When W₂S₃Se [Cm, #8] (+2.4% (100) biaxial strain) is calculated with r²SCAN+D3(BJ), the distance from W to its farthest first-shell neighbor is 2.546 Å and the ε_zz (z normal to the (100) plane) is -1.265 %. We ran r²SCAN on triclinic copper tungstate (+1.2% (001) biaxial strain) and found that its distance from W to its farthest first-shell neighbor is 2.190 Å and its ε_zz (z normal to the (001) plane) is -1.147 %.